Calculated properties

## alpha-Si3N4 in P31c, Re substituting for Si (site 1 of 2), 1 in 12
TASK results
net spin magnetization integrated over the cell: 0.998 μ_B
largest atomic spin magnetic moment: 0.875 μ_B

## Hf3FePt12 in P4/mmm, neutral Pt-on-Hf antisite (site 1 of 2), 32-atom cell
GGA-PBEsol results
remark: doubtful
net spin magnetization integrated over the cell: 9.581 μ_B

## AlAgS2 in P3m1, no. 156, Bi substitutional on S (4-fold site), 12.5% Bi
GGA-PBEsol results
remark: doubtful
net spin magnetization integrated over the cell: 0.165 μ_B
largest atomic spin magnetic moment: 0.039 μ_B

## BeO in P42/mnm, Pt substituting for Be, 3.12% Pt
rev-vdW-DF2 results
net spin magnetization integrated over the cell: 1.999 μ_B
largest atomic spin magnetic moment: 1.204 μ_B

## chalcopyrite CdGeP2, Pd substitutional on Ge, 6.25% Pd
r2SCAN+rVV10 results
net spin magnetization integrated over the cell: 1.996 μ_B
largest atomic spin magnetic moment: 0.433 μ_B

## AgNa2SbCl6 in R3, no. 146, Mg substitutional on Ag, 1 in 4
r²SCAN results
net spin magnetization integrated over the cell: 1 μ_B
largest atomic spin magnetic moment: 0.149 μ_B

## HgCuF5 in P-1, no. 2, Br substitutional on F (next to 2 Cu), 1 in 20
GGA-PBEsol results
net spin magnetization integrated over the cell: 0.000 μ_B
largest atomic spin magnetic moment: 0.916 μ_B

## MoVO5 in P4/n, no. 85, Au substitutional on Mo, 1 in 4
HSE results
net spin magnetization integrated over the cell: 1 μ_B
largest atomic spin magnetic moment: 0.595 μ_B

## HfTi2BaO6 in Pmn2_1, no. 31, Y substitutional on Ba, 1 in 4
LDA+U results
net spin magnetization integrated over the cell: 9 μ_B
largest atomic spin magnetic moment: 0.997 μ_B

## TiZrBa2O6 in P4mm, no. 99, Sc substitutional on Ti, 1 in 4
GGA-PBEsol results
remark: doubtful: the moment doesn't fit the electron count, so bands are partly filled on this k-mesh
net spin magnetization integrated over the cell: 0.749 μ_B
largest atomic spin magnetic moment: 0.095 μ_B

## Zn5CdTe6 in P3m1, no. 156, Sb substitutional on Zn (site 4 of 5), 1 in 15
r²SCAN results
remark: doubtful: two programs disagree under PBEsol
net spin magnetization integrated over the cell: 1 μ_B

## Rh2O3(II)-type Fe2O3, Sn substitutional on Fe, 1 in 16
r²SCAN results
net spin magnetization integrated over the cell: 66 μ_B
largest atomic spin magnetic moment: 4.036 μ_B

## Al4SrO7 in C2/c, no. 15, Ni substitutional on Al (site 1 of 2), 1 in 8
r2SCAN+rVV10 results
net spin magnetization integrated over the cell: 3 μ_B
largest atomic spin magnetic moment: 1.968 μ_B

## SnS2 in I-42d, no. 122, Al substitutional on Sn, 1 in 10
GGA-PBEsol results
net spin magnetization integrated over the cell: 0.916 μ_B
largest atomic spin magnetic moment: 0.069 μ_B

## Al2YInN4 in P3m1, no. 156, neutral In self-interstitial, under +3% of biaxial strain in the (0001) plane (on the ordered crystal's own axes), 32-atom cell
GGA-PBEsol results
remark: doubtful: the moment doesn't fit the electron count, so bands are partly filled on this k-mesh
net spin magnetization integrated over the cell: 0.534 μ_B
largest atomic spin magnetic moment: 0.057 μ_B

## WMn2Ba3O9 in P-3m1, no. 164, neutral Mn monovacancy, 30-atom cell
r2SCAN+rVV10 results
net spin magnetization integrated over the cell: 9 μ_B
largest atomic spin magnetic moment: 2.693 μ_B